First-principles data

Formula & Space group & Method & Root-mean-square Fermi velocity [10⁵ m/s] & Plasma frequency along a [eV] & Plasma frequency along b [eV] & Plasma frequency along c [eV] \\
\hline
NiCuZn$_{2}$ & P4/mmm & r²SCAN & 7.95 & 6.60 & 6.60 & 8.75 \\
SrCo2Al9 & P6/mmm & r²SCAN & 7.74 & 2.95 & 2.95 & 4.07 \\